{"compound": "amorphous Ta36Si54C10", "system": "melt-quenched", "method": "r²SCAN on PBEsol geometries", "remark": "some light atoms bonded to each other; a learned potential made the glass", "Ta share of the Fermi-level PDOS (approx.) [%]": 80, "Si share of the Fermi-level PDOS (approx.) [%]": 17, "C share of the Fermi-level PDOS (approx.) [%]": 3}
{"compound": "gas-phase dissociation NbO(OH)(OiPr)2 → NbO(OH)(OiPr) + OiPr", "method": "PBE0-D3(BJ)//ωB97X-D3(BJ)", "remark": "not checked against measurements", "bond strength (BDE, 0 K) [eV]": 4.59}